DFT results

O1-cobalt(IV) oxide (space group P-3m1)
functional: RPBE//rev-vdW-DF2
remark: not checked against measurements; has imaginary modes; open d shells are described poorly without a U
harmonic free energy of formation at 200 °C (from solid Co and O2 gas at 1 bar): -0.368 eV/atom
harmonic free energy of formation at 300 °C (from solid Co and O2 gas at 1 bar): -0.306 eV/atom
harmonic free energy of formation at 400 °C (from solid Co and O2 gas at 1 bar): -0.245 eV/atom

NiSi2 (space group Fm-3m)
functional: RPBE//rev-vdW-DF2
remark: not checked against measurements
harmonic free energy of formation at 200 °C: -0.325 eV/atom
harmonic free energy of formation at 300 °C: -0.326 eV/atom
harmonic free energy of formation at 400 °C: -0.327 eV/atom

triplatinum tetroxide (Pt3O4) (space group Pm-3n)
functional: rev-vdW-DF2
remark: not checked against measurements; open d shells are described poorly without a U
harmonic free energy of formation at 200 °C (from solid Pt and O2 gas at 1 bar): -0.269 eV/atom
harmonic free energy of formation at 300 °C (from solid Pt and O2 gas at 1 bar): -0.216 eV/atom
harmonic free energy of formation at 400 °C (from solid Pt and O2 gas at 1 bar): -0.163 eV/atom

Magnéli phase tetratitanium heptaoxide
functional: r2SCAN+rVV10//rev-vdW-DF2
remark: not checked against measurements; open d shells are described poorly without a U
harmonic free energy of formation at 200 °C (from solid Ti and O2 gas at 1 bar): -3.034 eV/atom
harmonic free energy of formation at 300 °C (from solid Ti and O2 gas at 1 bar): -2.975 eV/atom
harmonic free energy of formation at 400 °C (from solid Ti and O2 gas at 1 bar): -2.916 eV/atom

σ-Nb2Al
functional: optB88-vdW//rev-vdW-DF2
remark: not checked against measurements
harmonic free energy of formation at 200 °C: -0.253 eV/atom
harmonic free energy of formation at 300 °C: -0.248 eV/atom
harmonic free energy of formation at 400 °C: -0.242 eV/atom

tungsten(VI) oxytetrafluoride (WOF4) (space group I4)
functional: optB88-vdW//rev-vdW-DF2
remark: not checked against measurements; has imaginary modes
harmonic free energy of formation at 200 °C (from solid W and O2 gas at 1 bar and F2 gas at 1 bar): -2.439 eV/atom
harmonic free energy of formation at 300 °C (from solid W and O2 gas at 1 bar and F2 gas at 1 bar): -2.374 eV/atom
harmonic free energy of formation at 400 °C (from solid W and O2 gas at 1 bar and F2 gas at 1 bar): -2.311 eV/atom

Pd2N (space group Pnnm)
functional: optB88-vdW//rev-vdW-DF2
remark: not checked against measurements; counts from a falsely ferromagnetic state of an element; has imaginary modes
harmonic free energy of formation at 200 °C (from solid Pd and N2 gas at 1 bar): 0.654 eV/atom
harmonic free energy of formation at 300 °C (from solid Pd and N2 gas at 1 bar): 0.672 eV/atom
harmonic free energy of formation at 400 °C (from solid Pd and N2 gas at 1 bar): 0.688 eV/atom

anti-bixbyite trizinc dinitride
functional: rev-vdW-DF2
remark: not checked against measurements
harmonic free energy of formation at 200 °C (from solid Zn and N2 gas at 1 bar): 0.212 eV/atom
harmonic free energy of formation at 300 °C (from solid Zn and N2 gas at 1 bar): 0.250 eV/atom
harmonic free energy of formation at 400 °C (from solid Zn and N2 gas at 1 bar): 0.286 eV/atom

rhombohedral Al4C3 (space group R-3m)
functional: RPBE//rev-vdW-DF2
remark: not checked against measurements
harmonic free energy of formation at 200 °C: -0.069 eV/atom
harmonic free energy of formation at 300 °C: -0.064 eV/atom
harmonic free energy of formation at 400 °C: -0.059 eV/atom

Zr7P4 (space group C2/m)
functional: r2SCAN+rVV10//rev-vdW-DF2
remark: not checked against measurements
harmonic free energy of formation at 200 °C (from solid Zr and black phosphorus): -1.290 eV/atom
harmonic free energy of formation at 300 °C (from solid Zr and black phosphorus): -1.284 eV/atom
harmonic free energy of formation at 400 °C (from solid Zr and black phosphorus): -1.278 eV/atom

Nb5N6 (space group P63/mcm)
functional: rev-vdW-DF2
remark: not checked against measurements
harmonic free energy of formation at 200 °C (from solid Nb and N2 gas at 1 bar): -1.002 eV/atom
harmonic free energy of formation at 300 °C (from solid Nb and N2 gas at 1 bar): -0.948 eV/atom
harmonic free energy of formation at 400 °C (from solid Nb and N2 gas at 1 bar): -0.896 eV/atom

β1-NiZn (space group P4/mmm)
functional: rev-vdW-DF2
remark: not checked against measurements
harmonic free energy of formation at 200 °C: -0.243 eV/atom
harmonic free energy of formation at 300 °C: -0.239 eV/atom
harmonic free energy of formation at 400 °C: -0.235 eV/atom